amorphous Si3N4 surface with 4.3 NH2 nm⁻² and 4.3 NH nm⁻², reaction Zr(NMe2)4 → ZrC8H24N4* (in which the surface's N-Si bond parts; Zr(NMe2)4 = tetrakis(dimethylamido)zirconium), 1.16 nm² cell, gas at 10 Pa | transition-state theory on rev-vdW-DF2//r2SCAN+rVV10 (remark: this method missed its lab check on sticking probabilities; its edge-sharing tetrahedra may be unusually reactive; one patch of a glass that a learned potential made; other bonds change too; the slab has a lower form; with estimated vibrations) | base-10 logarithm of the per-site net rate in s⁻¹ at 150 °C, assuming no competing reactions -10.8 | base-10 logarithm of the per-site net rate in s⁻¹ at 250 °C, assuming no competing reactions -10.0 | base-10 logarithm of the per-site net rate in s⁻¹ at 350 °C, assuming no competing reactions -9.4 | base-10 logarithm of the per-site net rate in s⁻¹ at 450 °C, assuming no competing reactions -9.0
InGaZnO4 (indium gallium zinc oxide) (P2/m), complex formed by an Al dopant on a Ga site and interstitial F, Ga and Zn ordered in rows, charge -1 | r2SCAN (remark: such values missed their lab check, which had only other elements) | initial-state chemical shift of the Zn 2p binding energy with respect to the defect-free host, averaged over 2 atoms located 2.5 Å from the center of the defect -0.58 eV | initial-state chemical shift of the indium 3d binding energy for one atom 3.2 Å from the centre of the defect, referenced to the perfect lattice -0.18 eV | initial-state chemical shift of the Zn 2p binding energy with respect to the defect-free host, averaged over 2 atoms located 3.2 Å from the center of the defect -0.46 eV | initial-state chemical shift of the gallium 2p binding energy for one atom 3.9 Å from the centre of the defect, referenced to the perfect lattice -0.27 eV
a 4-atom Ir cluster on Si(111), with one CH3 on each top Si atom, lowest form found, unreacted with the surface | r2SCAN+rVV10 (remark: this method missed its lab check; rests on an intact structure that is metastable against reacting with the surface) | fragmentation energy into adsorbed clusters of 2 and 2 atoms 4.72 eV
vacancy-compensated Be-doped wurtzite GaN (Be on 12.5% of cation sites, vacancies on 4.17% of N sites), stress-free, one quasi-random Ga42Be6N46 cell | HSE06 (remark: not checked against measurements) | a-axis lattice constant 3.159 Å | unit-cell dimension along the c axis 5.132 Å
O-deficient, Y-doped monoclinic HfO2 (P21/c), 12.5% of cation sites holding Y and 3.12% of O sites empty for charge neutrality, stress-free, one quasi-random Hf28Y4O62 cell | HSE06 on r2SCAN+rVV10 geometries (remark: not checked against measurements) | calculated electronic band gap (counting any defect levels) 5.29 eV
a-SiO2 (4.1 OH/nm²), surface Si atom (bonded to 3 O, and to F of the adsorbate; 1.2 Å below the adsorbate-free surface's top heavy atom; one of 2 alike) beside reacted NF3 (split into FNO (with O from the slab, with no bond to the surface) and 2 × F (on Si)), coverage 0.69 per nm² | PBEsol ΔSCF on r2SCAN+rVV10 geometries (remark: its lab check passed, but had no case like this; one small patch, and a learned potential made the glass; the surface is metastable, as it has a lower form; other products may be lower) | Si 2p3/2 core ionization energy (relative to the vacuum level of the surface with no adsorbate, calibrated using one experimental peak) 108.92 eV | Si 2p3/2 relative binding energy (substrate line set to zero) 0.33 eV
6.25 cat.% La + 3.12 cat.% Ce co-doped tetragonal Hf0.5Zr0.5O2 (P42/nmc) with compensating O vacancies on 1.56% of O sites, stress-free, one quasi-random Zr15Hf14La2CeO63 cell | r2SCAN+rVV10 | effective coordination of La atoms 7.8 | mean La bond length 2.424 Å | effective coordination of Hf atoms 6.5 | mean Hf bond length 2.131 Å | effective coordination of Zr atoms 6.8 | mean Zr bond length 2.164 Å
dissociation of adsorbed CH2C(CH2)CHO into adsorbed CH2C(CH2)CO and H on Ru(0001) | r2SCAN+rVV10//rev-vdW-DF2 (remark: the same calculation in rev-vdW-DF2 missed its lab check) | forward activation barrier from the adsorbed reactant 0.27 eV
zinc-blende InP, Au dopant on an In site, neutral, 2 unpaired electrons, 1e20 defects/cm³ | HSE06 (partly with r2SCAN force constants) + T-matrix and Boltzmann transport (remark: the same calculation in r2SCAN missed its lab check; leaves out scattering by the defect's spin or reorientation; from a small supercell, whose images affect the defect strongly) | mean phonon-defect scattering rate τ⁻¹ at 0.5 THz from the force-constant perturbation V_K alone 12 ns⁻¹ | mean phonon-defect scattering rate τ⁻¹ at 1 THz from the force-constant perturbation V_K alone 210 ns⁻¹ | mean phonon-defect scattering rate τ⁻¹ at 1.5 THz from the force-constant perturbation V_K alone 57 ns⁻¹ | mean phonon-defect scattering rate τ⁻¹ at 2 THz from the force-constant perturbation V_K alone 53 ns⁻¹ | mean phonon-defect scattering rate τ⁻¹ at 3 THz from the force-constant perturbation V_K alone 37 ns⁻¹
rutile TiO2 with 1 Al for Ti and 1 F for O in 8 formula units, lowest arrangement found, (101) film clamped to the lattice of MoO2, space group P1, the ideal rutile cell's axes | PBEsol (remark: the same calculation in r2SCAN+rVV10 missed its lab check; functionals disagree on how polar it is; for one orientation of the dopants; the cell is polar, so this may be a frozen ferroelectric's response; r2SCAN+rVV10 missed a lab check of how strain shifts anatase's soft mode; undoped rutile TiO2 comes out much too soft) | soft-mode frequency along the a axis 56 cm⁻¹ | b-axis soft-mode frequency 56 cm⁻¹ | soft TO mode frequency for E ∥ c 56 cm⁻¹ | fractional soft-mode contribution to ε_ion along a 0.35 | ratio of the soft-mode dielectric strength to the ionic permittivity along b 0.45 | soft-mode fraction of the ionic dielectric constant along c 0.23
amorphous phase of In-Ga-Zn-O with 1:4:1 cation stoichiometry, O atom (bonded to 4 Ga; 3.23 Å from the defect) at an O vacancy (charge 0; the missing O was bonded to 3 Ga; nearest metals Ga at 1.5 Å, Ga at 1.7 Å, Ga at 2.3 Å, Ga at 3.1 Å and Zn at 3.1 Å) | r2SCAN (remark: not checked against measurements; a learned potential made the glass; with the core hole its sign may differ) | O 1s XPS binding energy shift (initial-state approximation) referenced to the mean of all O sites in the defect-free film 0.09 eV | initial-state O 1s core-level binding energy shift relative to the same atom in the defect-free structure -0.03 eV
Zn and Zr co-doped wurtzite GaN (12.5% and 12.5% of cation sites, respectively), stress-free, one quasi-random Ga36Zn6Zr6N48 cell | r2SCAN (remark: not checked against measurements) | k_t² 6.3 %